* Al_4 cluster on TiN(111) with NH at 100% of the next-layer N sites, energetically preferred flat adsorption geometry: r2SCAN+rVV10 (remark: an idealized termination) shortest Al-Al distance within the cluster 2.92 Å, shortest distance to a surface N atom 1.92 Å, net Bader charge on the cluster 6.02 e, net Hirshfeld spin moment on the cluster 0.0 μB, adhesion energy against the free cluster frozen in this shape (positive if bound) 8.32 eV
* Al cluster (n = 3) deposited on α-cristobalite SiO2(101) with 4.9 Q³ (single) silanols per nm², most stable 3D or vertical isomer: r2SCAN+rVV10 shortest Al-Al distance within the cluster 2.42 Å, shortest distance to a surface O atom 1.94 Å, net Hirshfeld spin moment on the cluster 0.8 μB, adhesion energy against the free cluster frozen in this shape (positive if bound) 1.10 eV